DFT results

Crystal & Case & Theory & Remark & Result \\
\hline
a-InGaZnO₄ & Ga atom (bonded to 4 O; 3.08 Å from the defect) at interstitial H (charge +1; as a hydroxyl; nearest metals Ga at 2.4 Å, Zn at 2.4 Å, Zn at 2.5 Å, Zn at 2.8 Å and Ga at 2.9 Å) & DFT-r2SCAN & not checked against measurements; a learned potential made the glass; without the cell's charged background, about 0.2 eV higher per unit of positive charge; with the core hole its sign may differ & initial-state Ga 1s binding-energy shift (relative to its element's mean in the defect-free film) -0.22 eV; initial-state Ga 1s binding-energy shift (relative to the same atom without the defect) -0.01 eV \\
α-cristobalite SiO₂(101) with 4.9 single silanols per nm², after replacing 2.5 OH per nm² by Cl & 1.63 nm² cell & HSE06//r2SCAN+rVV10 & - & shift of the vacuum level from the unmodified surface (against the potential deep in the slab) 0.39 eV \\